DFT results

(101) ZnYAsO surface (space group #129), terminated by As over ZnO, from the bulk band edges by hybrid DFT (HSE06) => conduction band minimum below the vacuum level 3.25 eV